Computed values

* monoclinic SnMnSe2Cl (C2/m, #12): r²SCAN+rVV10 magnetic moment per atom 0.83 μB per atom
* MnO (P42/mnm): r²SCAN+U magnetic moment per atom 0.00 μB per atom
* Mn3Co3Ge2S (P-62m): GGA-PBE magnetic moment per atom 1.15 μB per atom
* tetragonal BiMg2K2Sb (P4mm, #99): rev-vdW-DF2 magnetic moment per atom 0.00 μB per atom
* Cs5GdS4 (P-421c): GGA-PBE magnetic moment per atom 0.70 μB per atom
* RePN4 (R-3m): r²SCAN+rVV10 magnetic moment per atom 0.00 μB per atom
* rhombohedral Cr3NiLiS6 (R3, #146): r²SCAN (remark: the magnetic order is undecided) magnetic moment per atom 0.09 μB per atom
* rhombohedral TcReMn2O6 (R3, #146): r²SCAN magnetic moment per atom 0.00 μB per atom
* monoclinic AuSr4N2Cl (P2/m, #10): r²SCAN magnetic moment per atom 0.00 μB per atom
* monoclinic CrNaPO4 (P2_1/m, #11): r²SCAN+U+rVV10 magnetic moment per atom 0.00 μB per atom
* cubic Cs2PoTeO6 (Fm-3m, #225): r²SCAN+rVV10 magnetic moment per atom 0.00 μB per atom
* Pa (Fm-3m): r²SCAN magnetic moment per atom 0.00 μB per atom
* CaBi2O4Br (P4/mmm): r²SCAN magnetic moment per atom 0.00 μB per atom
* triclinic Co3H3Te2O12 (P1, #1): r²SCAN+rVV10 (remark: the magnetic order is undecided) magnetic moment per atom 0.20 μB per atom
* orthorhombic ZrMnTlF7 (Cmcm, #63): GGA-PBE magnetic moment per atom 0.00 μB per atom
* orthorhombic CrPdO4 (Cmcm, #63): r²SCAN magnetic moment per atom 0.00 μB per atom